DFT results

compound, case, functional, remark, result
pristine (0001) facet of Ru, "ordered monolayer of the carboxylic acid C3H6O2 (R-COOH → RCOO* + ½ H2, R = ethyl), 3.97 molecules/nm², 1 per cell", BEEF-vdW on rev-vdW-DF2 geometries, this kind of calculation missed its lab check; such changes were mostly too negative, change in work function on coating -1.47 eV
bare Co(0001), "ordered monolayer of the alcohol C4H10O (R-OH → RO* + ½ H2, R = butyl), 5.44 molecules per nm², 2 per cell", BEEF-vdW on rev-vdW-DF2 geometries, this kind of calculation missed its lab check; such changes were mostly too negative, change in work function on coating -1.85 eV
pristine (111) facet of Cu, "ordered monolayer of the alkyne C14H26 (R-C≡CH → RCC* + ½ H2, R = dodecyl), 3.64 molecules/nm², 1 per cell", rev-vdW-DF2, this kind of calculation missed its lab check; such changes were mostly too negative, change in work function on coating -1.73 eV
bare monoclinic HfO2(-111), "ordered monolayer of the sulfonic acid C12H26O3S (R-SO3H → RSO3* + H*, R = dodecyl, H* on a surface anion), 4.58 molecules per nm², 2 per cell", optB88-vdW on rev-vdW-DF2 geometries, this kind of calculation missed its lab check; such changes were mostly too negative, "change in work function on coating (the step in the vacuum level, with no band bending) -0.71 eV"
bare (-111) surface of the monoclinic polymorph of ZrO2, "ordered monolayer of the carboxylic acid C19H38O2 (R-COOH → RCOO* + H*, R = octadecyl, H* on a surface anion), 4.51 molecules/nm², 2 per cell", r2SCAN+rVV10 on rev-vdW-DF2 geometries, this kind of calculation missed its lab check; such changes were mostly too negative, "change in work function on coating (the step in the vacuum level, with no band bending) -1.31 eV"
bare (001) surface of the monoclinic polymorph of WO3, "ordered monolayer of the carboxylic acid C13H10O2 (R-COOH → RCOO* + H*, R = biphenyl-4-yl, H* on a surface anion), 1.84 molecules/nm², 1 per cell", BEEF-vdW on rev-vdW-DF2 geometries, "this kind of calculation missed its lab check; such changes were mostly too negative; protons moved, so the layer isn't quite the equation's product", "change in work function on coating (the step in the vacuum level, with no band bending) -1.54 eV"
clean TiN(100) surface, "ordered monolayer of the carboxylic acid C7H6O2 (R-COOH → RCOO* + ½ H2, R = phenyl), 3.74 molecules/nm², 1 per cell", optB88-vdW on rev-vdW-DF2 geometries, this kind of calculation missed its lab check; such changes were mostly too negative; noisy by about 0.05 eV, change in work function on coating -0.17 eV
pristine (110) facet of W, "ordered monolayer of the thiol C6H5F9S (R-SH → RS* + ½ H2, R = 1H,1H,2H,2H-perfluorohexyl), 3.54 molecules/nm², 1 per cell", optB88-vdW on rev-vdW-DF2 geometries, this kind of calculation missed its lab check; such changes were mostly too negative; noisy by about 0.05 eV, change in work function on coating -0.22 eV
bare Cu2O(111), "ordered monolayer of the carboxylic acid C5H10O2 (R-COOH → RCOO* + H*, R = butyl, H* on a surface anion), 4.84 molecules per nm², 3 per cell", r2SCAN+rVV10 on rev-vdW-DF2 geometries, "this kind of calculation missed its lab check; such changes were mostly too negative; a non-stoichiometric surface may be more stable; not every molecule is bonded to the surface; protons moved, so the layer isn't quite the equation's product; includes a rearrangement of the surface", "change in work function on coating (the step in the vacuum level, with no band bending) -1.24 eV"
pristine (110) facet of Mo, "ordered monolayer of the phosphonic acid C11H25O3P (R-PO(OH)2 → RPO3H* + ½ H2, R = undecyl), 4.77 molecules/nm², 1 per cell", rev-vdW-DF2, this kind of calculation missed its lab check; such changes were mostly too negative, change in work function on coating -2.70 eV
(0001)-oriented alpha-quartz SiO2 substrate with 9.7 geminal surface hydroxyls per nm², "ordered monolayer of the aminosilane C14H16F17NSi (O-H* + R-SiMe2(NMe2) → O-SiMe2R* + HNMe2, R = 1H,1H,2H,2H-perfluorodecyl), 3.25 molecules/nm², 2 per cell", optB88-vdW on rev-vdW-DF2 geometries, this kind of calculation missed its lab check; such changes were mostly too negative, "change in work function on coating (the step in the vacuum level, with no band bending) 0.47 eV"
pristine (111) facet of Ag, "ordered monolayer of the thiol C8H18S (R-SH → RS* + ½ H2, R = octyl), 5.56 molecules/nm², 2 per cell", rev-vdW-DF2, this kind of calculation missed its lab check; without the metal adatoms that real thiolates bind; such changes were mostly too negative, change in work function on coating -0.95 eV
adsorbate-free anatase TiO2(101), "ordered monolayer of the thiol C12H10S (R-SH → RS* + H*, R = biphenyl-4-yl, H* on a surface anion), 3.45 molecules/nm², 2 per cell", BEEF-vdW on rev-vdW-DF2 geometries, "this kind of calculation missed its lab check; such changes were mostly too negative; protons moved, so the layer isn't quite the equation's product", "change in work function on coating (the step in the vacuum level, with no band bending) -0.85 eV"
bare wurtzite ZnO(10-10), "ordered monolayer of the phosphonic acid C4H11O3P (R-PO(OH)2 → RPO3H* + H*, R = butyl, H* on a surface anion), 3.98 molecules/nm², 2 per cell", r2SCAN+rVV10 on rev-vdW-DF2 geometries, "this kind of calculation missed its lab check; such changes were mostly too negative; a proton has passed between the heads, so the equation gives their average form", "change in work function on coating (the step in the vacuum level, with no band bending) -0.19 eV"
bare (0001) surface of α-Al2O3, "ordered monolayer of the amine C4H11N (R-NH2 → RNH2*, R = butyl), 3.41 molecules/nm², 2 per cell", optB88-vdW on rev-vdW-DF2 geometries, this kind of calculation missed its lab check; such changes were mostly too negative, "change in work function on coating (the step in the vacuum level, with no band bending) -2.28 eV"
bare Au(111), "ordered monolayer of the thiol C12H10S (R-SH → RS* + ½ H2, R = biphenyl-4-yl), 4.58 molecules per nm², 2 per cell", rev-vdW-DF2, this kind of calculation missed its lab check; without the metal adatoms that real thiolates bind; such changes were mostly too negative; without the herringbone reconstruction, change in work function on coating -1.43 eV
bare Ta(110), "ordered monolayer of the thiol C12H26S (R-SH → RS* + ½ H2, R = dodecyl), 4.35 molecules per nm², 1 per cell", BEEF-vdW on rev-vdW-DF2 geometries, this kind of calculation missed its lab check; such changes were mostly too negative, change in work function on coating -2.33 eV
(2×1)-reconstructed Si(100) surface with each dimer atom capped by a single H, "ordered monolayer of the alkene C20H40 (Si-H* + R-CH=CH2 → Si-CH2CH2R*, R = octadecyl), 3.38 molecules/nm², 2 per cell", rev-vdW-DF2, this kind of calculation missed its lab check; such changes were mostly too negative, "change in work function on coating (the step in the vacuum level, with no band bending) -0.71 eV"